compound, space group, system, theory, result
TaY2N3O, "Immm, orthorhombic", -, N12-SX, calculated E_g (direct) 1.342 eV
CI3F, Pnma, at 1.5 GPa, r2SCAN+rVV10, mean atomic volume 28.2 A^3/atom